Ta + Hg system (two neutral atoms in free space), lowest electronic state found, unrestricted calculation by scalar-relativistic CCSD(T) (remark: unlike r2SCAN's) => Nα − Nβ at R = 2.2 Å 3, Nα − Nβ at R = 2.4 Å 3, Nα − Nβ at R = 2.6 Å 3
free pair of neutral lutetium atoms, lowest electronic state found, unrestricted calculation by scalar-relativistic LDA (remark: unlike r2SCAN's) => Nα − Nβ at R = 1.2 Å 0.00, Nα − Nβ at R = 1.8 Å 0.00, Nα − Nβ at R = 2.2 Å 2